DFT results

r2SCAN+rVV10 gives a neutral Se atom on Ge's site in hydrogen-terminated Ge(111) surface (1.25 nm² slab cell) (remark: includes a rearrangement of the surface) a mean length of the Se atom's bonds to the host (in the second atomic layer) of 2.48 Å and a mean length of the Se atom's bonds to the host (in the third atomic layer) of 2.64 Å.